First-principles data

crystal	space group	case	method	remark	result	lab value
MgCdPb4S2Se4	Cm	-	PBEsol	doubtful: two programs disagree under PBEsol	mean electron effective mass 0.18 electron masses	-
In2Ga2PSb3	P3m1	-1.6% uniaxial strain along [0001]	r2SCAN+rVV10	-	volume 29.1 Å³ per atom	-
SrAuAs	P6_3/mmc	-	r²SCAN	-	lowest optical phonon at the zone centre (negative if imaginary) 51.99 cm⁻¹	-
baddeleyite-type TiO2	P21/c	+3% biaxial strain in the (001) plane, other dimensions held	HSE06	without LO-TO splitting	highest zone-center phonon frequency 800 cm⁻¹	unstrained TiO2 (rutile, P42/mnm): highest zone-centre phonon = 24.78 THz (B2g mode, Raman scattering)
NaRhTe2	P-3m1	-	r²SCAN	-	mean electron effective mass 0.23 electron masses	-
CaOsO4	I41/a	-	r²SCAN	-	mean electron effective mass 2.13 electron masses	-
L12 TiCo3	Pm-3m	+1.2% biaxial strain in the (110) plane	PBEsol	without LO-TO splitting	highest zone-center phonon frequency 292 cm⁻¹	-
TaNbWMo	F-43m	-	PET-OMAD-S (machine-learned potential)	-	longitudinal speed of sound in a polycrystal 4.578 km/s; transverse speed of sound in a polycrystal 2.025 km/s; elastic Debye temperature 267.6 K	-
MoAs	P-6m2	-2% uniaxial strain along [0001]	r²SCAN	-	resistivity at 300 K 14.0 μΩ cm	-
CsRb5Au2Br4	C2/m	-1.5% biaxial strain in the (001) plane, other dimensions held	r²SCAN	-	lowest optical phonon at the zone centre (negative if imaginary) 32.82 cm⁻¹; mean electronic relative permittivity 2.834; long-wavelength refractive index (mean over directions) 1.683	-
ZnFeSb	P4/nmm	on the lattice of CuFeSb	PET-OMat-S (machine-learned potential)	-	lowest optical phonon at the zone centre (negative if imaginary) 91.79 cm⁻¹	-
Ba2SrTeS2	Cm	-	LDA	doubtful: it includes the strain energy of another functional's geometry	formation energy -2.15 eV per atom	-